First-principles data

formula	method	remark	barrier height from the adsorbed reactant to the transition state [eV]
*CNH → *CN + *H over Mo(111)	r²SCAN+rVV10//rev-vdW-DF2	the same calculation in rev-vdW-DF2 missed its lab check	0.88